Calculated properties

ScTaO4 (scandium tantalate) (P2_1/c, No. 14) / DFT (r2SCAN) / self-trapped hole (STH) migration energy: 0.44 eV